Calculated properties

With HSE06, we obtain for TaMo2N3 (R32) (remark: without LO-TO splitting) a maximum zone-center phonon frequency (no LO-TO splitting) of 570 cm-1. Calculations on O8 P1 Sb1 Sr1 Zr1 (Cm) with r2SCAN yield a formation enthalpy of -2.61 eV per atom.